Computed values

Calculations on In4AlP3Sb2 (space group Imm2, No. 44) with r²SCAN yield a bulk modulus of 60 GPa.

Calculations on Au4MnTe4 (space group I-42m, No. 121) with PBEsol yield a bulk modulus of 60 GPa.

With BEEF-vdW, we obtain for 1T-platinum disulphide (space group P-3m1, No. 164) (remark: doubtful: it relaxed to a cell whose proportions differ from the given one's by over 8%) a bulk modulus of 31 GPa.

With SevenNet-l3i5 (machine-learned potential), we obtain for Ir3PtNi2 (space group P3m1, No. 156) a bulk modulus of 262 GPa.

In experiments on unstrained NbC (Fm-3m), the bulk modulus is 296 GPa. Calculations on NbC (space group Immm) (on the lattice of NbB) with r²SCAN yield a bulk modulus of 286 GPa.

With PBEsol, we obtain for LiAg3 (space group Pm-3m, No. 221) a bulk modulus of 86 GPa.

With PET-MAD-S 1.6 (machine-learned potential), we obtain for Cs2Li4Ac2BiSb3 (space group Cm, No. 8) a bulk modulus of 21 GPa.

Calculations on Ir2Ga2Sn (space group P-3m1, No. 164) with PET-OMat-S (machine-learned potential) yield a bulk modulus of 145 GPa.

With EAM (force field), we obtain for Ta6Pt7 (space group R-3m, No. 166) a bulk modulus of 190 GPa.

Calculations on Hf3VCo4 (space group P4/mmm, No. 123) with MACE-MPA-0 (machine-learned potential) yield a bulk modulus of 154 GPa.

With PBEsol, we obtain for In6Al2O (space group Fm-3m, No. 225) a bulk modulus of 49 GPa.

Calculations on CsCoS2 (space group Immm, No. 71) with PET-OMat-S (machine-learned potential) (remark: doubtful: it relaxed to a cell whose proportions differ from the given one's by over 8%) yield a bulk modulus of 18 GPa.

With rev-vdW-DF2, we obtain for SnTeSe4 (space group C2/m, No. 12) a bulk modulus of 31 GPa.

Calculations on K2Pd (space group P6/mmm, No. 191) with PET-OMAD-S (machine-learned potential) yield a bulk modulus of 13 GPa.

Calculations on Sb8S9 (space group R-3m, No. 166) with SevenNet-l3i5+D3(BJ) (machine-learned potential) yield a bulk modulus of 51 GPa.

With EAM (force field), we obtain for Co3Ni2Cu2 (space group R3m, No. 160) a bulk modulus of 155 GPa.

With PET-OMat-S (machine-learned potential), we obtain for Ta2Ir5Mn (space group Amm2, No. 38) a bulk modulus of 241 GPa.

With PBEsol, we obtain for Pd3Cu3Sn2 (space group Pmmm, No. 47) a bulk modulus of 158 GPa.

Calculations on Hf3PAs (space group Cmcm, No. 63) with SevenNet-l3i5 (machine-learned potential) (remark: doubtful: it relaxed to a cell whose proportions differ from the given one's by over 8%) yield a bulk modulus of 117 GPa.

Calculations on Mo3Pt5 (space group P4/mmm, No. 123) with PBEsol yield a bulk modulus of 290 GPa.

Calculations on Au2Cu3NiGa2 (space group Amm2, No. 38) with r²SCAN yield a bulk modulus of 150 GPa.

Calculations on Ge9Si2C (space group P3m1) with MACE-MPA-0 (machine-learned potential) yield a bulk modulus of 71 GPa.

With PBEsol, we obtain for TiAg2Al (space group Fm-3m, No. 225) a bulk modulus of 130 GPa.

Calculations on Sb8SeS5Te6 (space group Pm, No. 6) with PET-OMat-S+D3(BJ) (machine-learned potential) yield a bulk modulus of 29 GPa.